Simulation summary

| formula | space group | case | observed | functional | result |
|---|---|---|---|---|---|
| La2Cu8Al2H | P2 | no spin | - | r2SCAN meta-GGA | density 7.07 g/cm³; cohesive energy 4.00 eV/atom; states at Fermi level 0.432 per eV per atom |
| Bi2O3 | I4/mmm | - | Bi2O3 (P21/c): cohesive energy 1735.6 kJ/mol (298.15 K, enthalpy of atomisation at 298 K); Bi2O3 (α, P21/c): density 9.39 g/cm³ | r²SCAN+rVV10 | density 8.96 g/cm³; energy above competing phases 285 meV/atom; cohesive energy 3.79 eV/atom |
| LaPt2B | P6222 | - | - | r²SCAN+rVV10 | density 12.80 g/cm³; energy above competing phases -10 meV/atom; cohesive energy 6.68 eV/atom; states at Fermi level 0.27 per eV per atom |
| ZnPt2Ba2I2 | I4/mmm | - | - | r²SCAN+rVV10 | density 7.55 g/cm³; cohesive energy 4.21 eV/atom; states at Fermi level 0.205 per eV per atom |